Compound & System & Theory & Remark & E$_{onset}$ (O K-edge, σ = 0.25 Mb) [eV] & Intensity-weighted mean energy of the O K-edge absorption (528–548 eV) [eV] & O K-edge XAS peak position (1st of 3 peaks) [eV] & O K-edge absorption peak energy (2nd of 3 peaks) [eV] & Photon energy at the 3rd of 3 O K-edge absorption maxima [eV] \\
\hline
amorphous InGaZnO4 & O atom (neighbours Ga at 1.85 Å (which has 4 O), Ga at 1.92 Å (5 O), Zn at 1.93 Å (4 O)), defect-free, quenched sample 4, 1 eV broadening, energy scale calibrated to ZnO's measured peak & r2SCAN with half a core hole & such values missed their lab check; a learned potential made the glass & 532.60 & 539.18 & 535.5 & 537.0 & 541.2 \\